First-principles data

Q: What does HSE give for Cu4AgLi5 (space group Cmmm, no. 65)?
A: The computed energy gap is 0.00 eV.

Q: What does AM05 give for AlCa3O (space group Pm-3m, no. 221) ([110] axis strained uniaxially by +1%) (remark: doubtful: the k-mesh, or the interpolation on it, may be too coarse)?
A: The mean atomic volume is 22.3 Å3/atom.

Task: estimate the r2SCAN+SOC result for Zn3Hf (space group I4/mmm, no. 139).
Answer: mean atomic volume 15.7 Å3/atom

Task: estimate the r²SCAN result for Sr4Ba3O7 (space group Immm, no. 71) (uniaxial ε_[001] = -3.6%, ε⊥ = 0).
Answer: average distance from each atom to its closest neighbor 2.574 Å, smallest first-neighbour distance of strontium 2.487 Å and longest Sr bond length in the first coordination shell 2.677 Å

Task: estimate the evGW@r2SCAN result for VTl3O4 (space group Imm2, no. 44).
Answer: computed minimum direct band gap 4.439 eV

Q: What does GGA-PBEsol give for In2MgSeS3 (space group P1, no. 1) (uniaxial ε_[100] = +3.6%, ε⊥ = 0)?
A: The lowest ω_opt(Γ) (< 0 if imaginary) is 74.95 cm-1, the mean electronic dielectric constant ε∞ is 5.742 and the orientationally averaged refractive index in the long-wavelength limit is 2.396.

Task: estimate the HSE result for HgPb4Se2Te3 (space group R3m, no. 160).
Answer: formation energy from the elements -0.41 eV atom⁻¹

Q: What does HSE give for InCuLa4 (space group P4/mmm, no. 123) (remark: doubtful: it relaxed to a cell whose proportions differ from the given one's by over 8%)?
A: The lowest ω_opt(Γ) (< 0 if imaginary) is 35.70 cm-1.